Simulation summary

At the DFT-PBEsol level, Tl2ZrBr6 in C2/m shows a volume of 31.7 Å³ per atom.